According to r2SCAN on HSE06 geometries, a vanadium substitutional on Zr in monoclinic zirconium oxide (charge 0, spin 1/2, about C1 symmetry, nucleus: O with 1 V at 1.87 Å and 2 Zr at 2.09 to 2.18 Å, 1.87 Å from the atom with the most spin) has a ¹⁷O nuclear quadrupole coupling e²Qq/h of -2.18 MHz and a spin-up minus spin-down electron count in the atom's Voronoi cell of 0.014 electrons.
At the r2SCAN on HSE06 geometries level, an Y substitutional on Ge complexed with an O vacancy in α-quartz germanium oxide (charge 0, spin 1/2, about C1 symmetry, nucleus: O with 2 Ge at 1.79 to 1.82 Å and 1 Y at 2.62 Å, part of the defect, 1.82 Å from the atom with the most spin) (remark: this charge is never the stable one) shows a ¹⁷O nuclear quadrupole coupling e²Qq/h of 6.68 MHz and a spin-up minus spin-down electron count in the atom's Voronoi cell of 0.127 electrons.
According to r2SCAN on HSE06 geometries, Li on Zn's site next to Zn on Ga's site in InGaZnO4 in P2/m (Ga and Zn ordered in rows, charge +1, spin 3/2, about C1 symmetry, nucleus: O with 1 Ga at 1.93 Å and 2 Zn at 2.06 to 2.08 Å, 5.87 Å from the atom with the most spin) has a ¹⁷O nuclear quadrupole coupling e²Qq/h of -5.96 MHz and a spin-up minus spin-down electron count in the atom's Voronoi cell of 0.494 electrons.
At the DD-PBE0 on HSE06 geometries level, F on O's site next to F on O's site in rutile TiO2 in P42/mnm (charge +1, spin 1/2, about C1 symmetry, nucleus: O with 3 Ti at 1.88 to 2.03 Å, 2.03 Å from the atom with the most spin) (remark: this charge is never the stable one; the sign means little, as η is near 1) shows a ¹⁷O nuclear quadrupole coupling e²Qq/h of 1.15 MHz.